First-principles data

We ran PET-MAD-S 1.6+D3(BJ) (machine-learned potential) on TaIrZn2 in F-43m and found that its ΔH_f is -0.28 eV/atom.
When BaY2SeS2 in C2/m is calculated with r2SCAN, the ΔH_f is -2.25 eV/atom.